DFT results

When potassium metagermanate (C2/c) is calculated with PBE, the theoretical bandgap energy is 2.60 eV.
When Pt4SiHf3 (Pm) is calculated with r2SCAN, the V/N is 17.8 A^3/atom.
We ran PBEsol on FeGa13 (C2/m) and found that its theoretical bandgap energy is 0.00 eV.
When ordered In0.5Ga0.5N (P3m1) ((10-10)-plane biaxial strain: -1%) is calculated with PET-OMat-S (machine-learned potential), the lowest optical-branch frequency at the BZ center (negative for an imaginary mode) is 109.7 cm-1.
We ran PET-OMAD-S (machine-learned potential) on ZrTiO4 (R-3m) (at 1.5 GPa) and found that its V/N is 9.9 A^3/atom.
When Cs6OBr4 (R-3c) is calculated with PBEsol, the theoretical lowest direct bandgap is 2.005 eV.
We ran PBEsol on CoNiSi2 (Pmc21) (-0.8% biaxial strain in the (001) plane) and found that its longest center-to-vertex distance in the Ni coordination polyhedron is 2.698 Å and its (001) out-of-plane strain is 0.768 %.
We ran PET-OMAD-S (machine-learned potential) on Ta2O5 (Cmmm) (+1.6% biaxial strain in the (001) plane) and found that its lowest optical-branch frequency at the BZ center (negative for an imaginary mode) is -42.88 cm-1.